Simulation summary

At the r2SCAN level, a neutral Hf vacancy (next to 6 C) in Hf5C2N3 (C2/m) (30-atom cell) shows a DOS near EF (about ±0.4 eV) of 0.198 states/eV per atom.
According to r²SCAN+rVV10, a Nb-for-Zr substitution (site 2 of 2) in ordered Hf0.5Zr0.5H2 (Imma) (1 of 4 replaced) has a DOS near EF (about ±0.4 eV) of 0.263 states/eV per atom.
At the revPBE level, AlGa3N3As (P3m1) shows a DOS near EF (about ±0.4 eV) of 0.138 states/eV per atom.
According to PBE+D3(BJ), PtZrSe3Te (P3m1) has a DOS near EF (about ±0.4 eV) of 0.263 states/eV per atom.